At the r2SCAN+D3(BJ)-ATM level, orthorhombic magnesium silicon nitride (Pna2₁, #33) shows an average ε_∞ of 4.087.
According to r2SCAN, tetragonal ordered Hf₀.₂₅Ti₀.₇₅ (P4/mmm, #123) (remark: without LO-TO splitting) has an ω_max(Γ) of 218 cm-1.
At the r2SCAN level, hexagonal ordered WGe₀.₅Si₀.₅ (P6̄m2, #187) shows a DOS near E_F (about ±0.2 eV) of 0.302 states/eV per atom, an average Fermi velocity of 4.798 10⁵ m/s, a shear modulus (VRH average) of 117.7 GPa, a Hill Young's modulus E_H of 299.9 GPa, an elastic stiffness coefficient c11 of 295.8 GPa and an elastic stiffness coefficient c12 of 136.9 GPa.
According to MEAM (force field), monoclinic Fe₂Ni (C2/m, #12) (remark: without LO-TO splitting) has an ω_max(Γ) of 274 cm-1.